- β-Si3N4 [P63/m], C on N's site next to interstitial H, charge -1, spin 1/2, on the N site with 3 Si at a mean 1.74 Å, about Cs symmetry, nucleus: N with 3 Si at 1.70 to 1.73 Å, 1.73 Å from the atom with the most spin: r²SCAN on HSE06 geometries (remark: this charge is never the stable one; in a test radical the isotropic part was over 25% off the all-electron value) isotropic ¹⁴N hfcc 60.3 MHz, dipolar hyperfine coupling T of ¹⁴N (A∥ = A_iso + 2T) 2.32 MHz
- hexagonal gallium nitride, germanium–vacancy complex (Ge_Ga–Va_Ga), charge 0, spin 1, about C1 symmetry, nucleus: N with 3 Ga at 1.92 to 1.93 Å, 3.6 Å from the atom with the most spin: DD-PBE0 on HSE06 geometries isotropic ¹⁴N hfcc 16.9 MHz, dipolar hyperfine coupling T of ¹⁴N (A∥ = A_iso + 2T) 18.4 MHz, ¹⁴N NQCC 3.80 MHz, net unpaired spin inside the atomic Voronoi polyhedron 0.800 electrons